{"formula": "MnCu2", "sg": "No. 62", "case": "+3% uniaxial strain along [100]", "xc": "SevenNet-0 (machine-learned potential)", "remark": "doubtful: it relaxed to a cell whose proportions differ from the given one's by over 8%", "average volume per atom [Å^3/atom]": 12.8}